First-principles data

Formula	Symmetry	System	measured	Theory	Remark	Result
rhombohedral titanium niobium nitride (Ti3NbN)	#166	tungsten dopant on a niobium site, sublattice concentration 1/7	-	DFT (LDA)	doubtful: it includes the strain energy of another functional's geometry	substitution energy E_sub 0.2 eV
tetragonal Br1 K5 O2 Pd1	#123	strontium dopant on a potassium site (10-fold site), sublattice concentration 1/20	-	DFT-HSE06	doubtful	computed largest energy gap near the Fermi level 1.436 eV; total magnetic moment per cell 0.497 Bohr magnetons; max. atomic spin moment m_s 0.022 Bohr magnetons
rhombohedral nickel gallium oxide (NiGaO3)	#148	(100) surface plane, slab thickness = 8.2 Å	-	PET-OMat-S (machine-learned potential)	-	specific surface energy 1.4 J/m^2
KMo2O2Cl7	C2/c	-	-	DFT-r2SCAN	-	formation energy per atom -1.6 eV per atom
tetragonal cesium platinum hydride (Cs2PtH4)	#136	neutral cesium vacancy, relative to the pure elements, supercell of 28 atoms	-	DFT-r2SCAN	-	E_form 4.0 eV
tetragonal silver chloride (AgCl)	#136	(100) surface plane, slab thickness = 14.1 Å	-	PBEsol+D3(BJ)	doubtful: it includes the strain energy of another functional's geometry	specific surface energy 0.1 J/m^2
ScPtSn	F-43m	(110) surface, 9.0 Å film	-	DFT-PBEsol	-	work function Φ 3.9 eV
tetragonal Zr-Co-Al compound Zr2Co2Al	#127	neutral oxygen interstitial, 30-site supercell	-	HSEsol	-	density of electronic states g(E) within roughly 0.4 eV on either side of the Fermi level 0.571 states/eV per atom
trigonal Cd2 Mg1 S1 Te2	#156	(11-20) surface plane, slab thickness = 4.4 Å	-	SG4	-	electron affinity χ 3.3 eV
orthorhombic platinum telluride (PtTe5)	#65	-	-	optB86b-vdW	doubtful: it includes the strain energy of another functional's geometry	formation energy per atom -0.1 eV per atom
palmierite-type Sr3V2O8	-	hydrogen dopant on an oxygen site (2-fold site), sublattice concentration 1/16	undoped Sr3V2O8 (rhombohedral, R-3m): optical gap = 3.85 eV (fundamental absorption boundary, optical absorption)	DFT-HSE06	doubtful: the cell's symmetry or starting geometry may have kept it from a lower structure	computed largest energy gap near the Fermi level 3.075 eV; computed electronic gap between occupied and empty levels 1.107 eV
FeSbTe	P21/c	(001) surface, 17.6 Å film	-	DFT-PBEsol	-	max. atomic spin moment m_s 1.320 Bohr magnetons
orthorhombic zirconium molybdenum silicide (ZrMoSi)	#62	(001) surface plane, slab thickness = 16.3 Å	-	DFT (LDA)	-	density of electronic states g(E) within roughly 0.2 eV on either side of the Fermi level 0.570 states/eV per atom
orthorhombic strontium magnesium bismuth phosphide (Sr2MgBiP)	#36	-	-	PBEsol+D3(BJ)	doubtful: it includes the strain energy of another functional's geometry	mixing energy relative to Sr2MgBi2 and Sr2MgP2 in the Cmc21 structure 7.175 meV atom⁻¹
CrB-type YSi	-	(001) surface plane, slab thickness = 11.4 Å	-	DFT-PBEsol	-	density of electronic states g(E) within roughly 0.2 eV on either side of the Fermi level 0.562 states/eV per atom
Zn-Al compound ZnAl3	-	(110) slab, approx. thickness: 8 Å, orientation: {100} (parent cubic basis), substitution: Cd for outermost Al	-	DFT-r2SCAN	doubtful	density of electronic states g(E) within roughly 0.2 eV on either side of the Fermi level 0.335 states/eV per atom
hexagonal titanium tantalum aluminum nitride (TiTaAlN)	#187	(11-20) surface plane, slab thickness = 6.0 Å	-	HSE12s+SOC	doubtful: it includes the strain energy of another functional's geometry	specific surface energy 2.4 J/m^2
cubic ordered CoAl0.5Ga0.5	#225	-	-	SevenNet-0 (machine-learned potential)	-	mean atomic volume 12 Å³/atom
CaZn3Ge2	C2/m	-	-	DFT-PBEsol	-	formation energy per atom -0.2 eV per atom
tetragonal Ge5 Te1 Y8	#82	neutral tellurium self-interstitial, 28-site supercell	-	DFT-r2SCAN	-	largest displacement of a host atom 3.216 Å
sillimanite (Al2SiO5)	-	zinc dopant on a silicon site, sublattice concentration 1/4	-	DFT-PBEsol	-	total magnetic moment per cell 2 Bohr magnetons; max. atomic spin moment m_s 0.583 Bohr magnetons
tetragonal Cs1 Na1 Po1	#129	(100) surface plane, slab thickness = 13.4 Å	-	DFT-HSE06	-	specific surface energy 0.2 J/m^2
tetragonal Mg5 Pb3 S4 Se2 Te2	#107	-	-	TASK	-	computed band gap 0.6 eV
cubic scandium oxide (Sc4O)	#221	tungsten dopant on a scandium site (12-fold site), sublattice concentration 1/32	-	DFT (LDA)	-	density of electronic states g(E) within roughly 0.4 eV on either side of the Fermi level 1.328 states/eV per atom